Simulation summary

We ran PBEsol on r²SCAN geometries on Ir on Nb's site in amorphous NbN (mean over sites) (remark: not checked against measurements; a learned potential made the glass; some hops differ from the host atom's; some hops don't start from their lowest state; sites were chosen for an easy hop of the host's atom) and found that its vacancy binding energy, Eb, with a neighbouring Nb vacancy (positive if attractive) is -0.22 eV.
When Mo at an Nb site in a-Ni₆₀Nb₄₀ (mean of the per-site values) is calculated with r²SCAN (remark: not checked against measurements; a learned potential made the glass; some hops differ from the host atom's; only 2 sites gave a value; sites were chosen for an easy hop of the host's atom), the vacancy binding energy, Eb, with a neighbouring Nb vacancy (positive if attractive) is -0.16 eV.
We ran PBEsol on r²SCAN geometries on Mo on Nb's site in amorphous NbN (mean over sites) (remark: not checked against measurements; a learned potential made the glass; sites were chosen for an easy hop of the host's atom) and found that its vacancy binding energy, Eb, with a neighbouring Nb vacancy (positive if attractive) is -0.13 eV.
When Al at an Nb site in a-Ni₆₀Nb₄₀ (mean of the per-site values) is calculated with r²SCAN (remark: not checked against measurements; a learned potential made the glass; only 2 sites gave a value; sites were chosen for an easy hop of the host's atom), the vacancy binding energy, Eb, with a neighbouring Nb vacancy (positive if attractive) is -0.10 eV and the vacancy exchange barrier with a neighboring Nb vacancy is 0.43 eV.